Simulation summary

## the aqueous cleavage of the Si-N bond of SiH3-NHSiH3 (a cluster model of hydrogen-rich nitride or polysilazane) by H3PO4, 3 further explicit waters, etchant at 1 mol/L, direct path with no adduct
ωB97M-V/SMD//B3LYP-D4 results
remark: this method missed its lab check; the change with temperature is unreliable; ωB97M-V's Si-N barriers are far below those from measured etch rates
Gibbs energy of activation at 80 °C taken as the largest increase from the reactants or any preceding minimum: 66.3 kJ/mol
log10 k (Eyring, per bond, k in s⁻¹, 80 °C, 1 M etchant): 3.1
Gibbs energy of activation at 160 °C taken as the largest increase from the reactants or any preceding minimum: 82.5 kJ/mol
log10 k (Eyring, per bond, k in s⁻¹, 160 °C, 1 M etchant): 3.0

## the aqueous cleavage of the W-O bond of WO2(OH)-OWO2OH (a cluster model of WO3) by F⁻, 3 further explicit waters, etchant at 1 mol/L, a path on which the metal first binds the new group
ωB97M-V/SMD//B3LYP-D4 results
remark: this method missed its lab check; the change with temperature is unreliable; the metal has fewer neighbors than in many solids, so may react far more easily than its film; the metal may hold too few waters; ωB97M-V's barriers on metals are below measured ones; forms with a further bridge, which can be much lower, were left out
Gibbs energy of activation at 80 °C taken as the largest increase from the reactants or any preceding minimum: 39.6 kJ/mol
log10 k (Eyring, per bond, k in s⁻¹, 80 °C, 1 M etchant): 7.0

## aqueous reaction of HF with the In-silicate model cluster [In(OH)3-OSi(OH)3]⁻ to break the In-O bond, 3 additional explicit water molecules, 1 M etchant, pathway in which the metal first binds the incoming group
ωB97M-V/SMD//B3LYP-D4 results
remark: this method missed its lab check; the change with temperature is unreliable; the metal has fewer neighbors than in many solids, so may react far more easily than its film; the metal may hold too few waters; ωB97M-V's barriers on metals are below measured ones; forms with a further bridge, which can be much lower, were left out
Gibbs energy of activation at 80 °C taken as the largest increase from the reactants or any preceding minimum: 40.9 kJ/mol
log10 k (Eyring, per bond, k in s⁻¹, 80 °C, 1 M etchant): 6.8

## B–O bond scission in aqueous B(OH)2-OB(OH)2, a molecular model of B2O3, by H2O with the aid of H3PO4, 3 extra explicit H2O, [etchant] = 1 M, associative pathway
ωB97M-V/SMD//B3LYP-D4 results
remark: this method missed its lab check; the change with temperature is unreliable
Gibbs energy of activation at 80 °C taken as the largest increase from the reactants or any preceding minimum: 55.2 kJ/mol
log10 k (Eyring, per bond, k in s⁻¹, 80 °C, 1 M etchant): 4.7
Gibbs energy of activation at 160 °C taken as the largest increase from the reactants or any preceding minimum: 71.3 kJ/mol
log10 k (Eyring, per bond, k in s⁻¹, 160 °C, 1 M etchant): 4.4

## aqueous cleavage of the Si-O bond of Si(OH)2-O in the ring Si(OH)2O(Si(OH)2O) (a cluster model of strained SiO2) by water, associative pathway in pure water, 3 extra explicit H2O
ωB97M-V/SMD//B3LYP-D4 results
remark: this method missed its lab check; the change with temperature is unreliable
Gibbs energy of activation at 80 °C taken as the largest increase from the reactants or any preceding minimum: 22.3 kJ/mol
decadic logarithm of the Eyring–Polanyi rate per bond in s⁻¹ at 80 °C in neat water: 9.6
Gibbs energy of activation at 160 °C taken as the largest increase from the reactants or any preceding minimum: 36.5 kJ/mol
decadic logarithm of the Eyring–Polanyi rate per bond in s⁻¹ at 160 °C in neat water: 8.6

## the aqueous cleavage of the Si-N bond of Si(NH2)3-NH2 (a cluster model of silicon nitride) by H2SO4, 3 further explicit waters, etchant at 1 mol/L, its parts already together, associative path
ωB97M-V/SMD//B3LYP-D4 results
remark: this method missed its lab check; the change with temperature is unreliable; ωB97M-V's Si-N barriers are far below those from measured etch rates
Gibbs free energy of activation ΔG‡ at 80 °C for the greatest climb from the reactants or any previously reached minimum (whether or not on the path): 42.1 kJ/mol
per-bond log10 TST rate (rate in s⁻¹) for 1 M preassociated etchant at T = 80 °C: 6.6
Gibbs free energy of activation ΔG‡ at 160 °C for the greatest climb from the reactants or any previously reached minimum (whether or not on the path): 40.2 kJ/mol
per-bond log10 TST rate (rate in s⁻¹) for 1 M preassociated etchant at T = 160 °C: 8.1

## aqueous cleavage of the Si-O bond of Si(OH)3-OC2H5 (a cluster model of deposited SiO2) by F⁻, 3 extra explicit H2O, [etchant] = 1 M, associative pathway
ωB97M-V/SMD//B3LYP-D4 results
remark: this method missed its lab check; the change with temperature is unreliable
Gibbs energy of activation at 80 °C taken as the largest increase from the reactants or any preceding minimum: 87.7 kJ/mol
log10 k (Eyring, per bond, k in s⁻¹, 80 °C, 1 M etchant): -0.1

## Si–O bond cleavage in Si(OH)2F-OSi(OH)3 (SiO2 cluster model) by HO2⁻ in aqueous solution with the anion's O–O bond left intact, 3 extra explicit H2O, [etchant] = 1 M, associative pathway
ωB97M-V/SMD//B3LYP-D4 results
remark: this method missed its lab check; the change with temperature is unreliable
Gibbs energy of activation at 80 °C taken as the largest increase from the reactants or any preceding minimum: 55.1 kJ/mol
log10 k (Eyring, per bond, k in s⁻¹, 80 °C, 1 M etchant): 4.7

## ethylenediamine-assisted hydrolysis of the Si–N bond in the silicon nitride cluster model Si(NHSiH3)3-NH2 in aqueous solution, 3 extra explicit H2O, [etchant] = 1 M, associative pathway
ωB97M-V/SMD//B3LYP-D4 results
remark: this method missed its lab check; the change with temperature is unreliable; ωB97M-V's Si-N barriers are far below those from measured etch rates
Gibbs energy of activation at 80 °C taken as the largest increase from the reactants or any preceding minimum: 76.4 kJ/mol
log10 k (Eyring, per bond, k in s⁻¹, 80 °C, 1 M etchant): 1.6

## aqueous-phase Si–Cl cleavage through HF attack on a SiH(SiH3)2–Cl cluster representing silicon after halogen etching, 3 extra explicit H2O, [etchant] = 1 M, associative pathway
ωB97M-V/SMD//B3LYP-D4 results
remark: this method missed its lab check; the change with temperature is unreliable
Gibbs energy of activation at 80 °C taken as the largest increase from the reactants or any preceding minimum: 41.9 kJ/mol
log10 k (Eyring, per bond, k in s⁻¹, 80 °C, 1 M etchant): 6.7

## aqueous Si-Ge scission with OH⁻ as the etching species (Si(GeH3)2F-GeH3 cluster for SiGe), 3 extra explicit H2O, [etchant] = 1 M, associative pathway
ωB97M-V/SMD//B3LYP-D4 results
remark: this method missed its lab check; the change with temperature is unreliable; ωB97M-V's barriers for Ge and SiGe are far above those from measured etch rates
Gibbs energy of activation at 80 °C taken as the largest increase from the reactants or any preceding minimum: 43.8 kJ/mol
log10 k (Eyring, per bond, k in s⁻¹, 80 °C, 1 M etchant): 6.4

## aqueous oxidation of the Si-H bond of Si(OSiH3)(SiH3)(OH)-H (a cluster model of silicon with oxygen) by peracetic acid, multistep oxidation in 1 M etchant with 3 extra explicit solvent waters
ωB97M-V/SMD//B3LYP-D4 results
remark: this method missed its lab check; the change with temperature is unreliable
Gibbs energy of activation at 80 °C taken as the largest increase from the reactants or any preceding minimum: 107.9 kJ/mol
log10 k (Eyring, per bond, k in s⁻¹, 80 °C, 1 M etchant): -3.1

## reaction of Si(OH)3-NHSiH3 (Si3N4 cluster model) with two HF in water to break the Si–N bond, extra explicit H2O: 3, etchant: 1 mol/L, preassociated, mechanism: associative
ωB97M-V/SMD//B3LYP-D4 results
remark: this method missed its lab check; the change with temperature is unreliable; ωB97M-V's Si-N barriers are far below those from measured etch rates
Gibbs energy of activation at 80 °C taken as the largest increase from the reactants or any preceding minimum: 43.3 kJ/mol
per-bond log10 TST rate (rate in s⁻¹) for 1 M preassociated etchant at T = 80 °C: 6.5

## aqueous cleavage of the Si-O bond of Si(OH)-O at a corner of the cube Si8O12, whose other corners bear H (a cluster model of SiO2) by HF with H3O⁺, extra explicit H2O: 3, etchant: 1 mol/L, preassociated, mechanism: associative
ωB97M-V/SMD//B3LYP-D4 results
remark: this method missed its lab check; the change with temperature is unreliable
Gibbs energy of activation at 80 °C taken as the largest increase from the reactants or any preceding minimum: 95.2 kJ/mol
per-bond log10 TST rate (rate in s⁻¹) for 1 M preassociated etchant at T = 80 °C: -1.2

## the aqueous cleavage of the Ge-O bond of GeCl3-OGeH3 (a cluster model of GeO2) by H2O2 (keeping its O-O bond), 3 further explicit waters, etchant at 1 mol/L, associative path
ωB97M-V/SMD//B3LYP-D4 results
remark: this method missed its lab check; the change with temperature is unreliable
Gibbs energy of activation at 80 °C taken as the largest increase from the reactants or any preceding minimum: 72.3 kJ/mol
log10 k (Eyring, per bond, k in s⁻¹, 80 °C, 1 M etchant): 2.2

## aqueous cleavage of the Si-O bond of Si(CH=CH2)(OH)2-OSiH3 (a cluster model of a low-k film or a silane's monolayer) by water (helped by H3PO4), 3 extra explicit H2O, [etchant] = 1 M, associative pathway
ωB97M-V/SMD//B3LYP-D4 results
remark: this method missed its lab check; the change with temperature is unreliable
Gibbs energy of activation at 80 °C taken as the largest increase from the reactants or any preceding minimum: 103.8 kJ/mol
log10 k (Eyring, per bond, k in s⁻¹, 80 °C, 1 M etchant): -2.5
Gibbs energy of activation at 160 °C taken as the largest increase from the reactants or any preceding minimum: 123.4 kJ/mol
log10 k (Eyring, per bond, k in s⁻¹, 160 °C, 1 M etchant): -1.9